Simulation summary

With HSE06, we obtain for B in place of Ge or Si at the interface of SiO2 on Si0.75Ge0.25(001) (1.66×10¹⁴ per cm²) (remark: energies inside the insulator are largely the cost of charging the slab; an idealized interface; this method failed its lab check) an E_rel (Si site, Si0.75Ge0.25 interior, main interface site = 0) of 0.40 eV and an energy for Si-site substitution in the second Si0.75Ge0.25 atomic layer with respect to the main interfacial site of 0.00 eV.